{"formula": "PZT 50/50 (Pb2ZrTiO6)", "sg": "P4mm, #99", "xc": "mBJ", "calculated band gap [eV]": 2.4}
{"formula": "As4LaSr2Ta", "sg": "C2/m, #12", "case": "uniaxial [010] strain of +1%", "xc": "DFT-r2SCAN", "calculated band gap [eV]": 0.0}
{"formula": "CuAu-I Ga0.5Al0.5As", "xc": "GLLB-SC", "calculated band gap [eV]": 1.8}
{"formula": "CaCd4Sb4Sr", "sg": "P-3m1, #164", "case": "+1% (0001) biaxial strain", "xc": "r2SCAN+D3(BJ)", "calculated band gap [eV]": 0.3}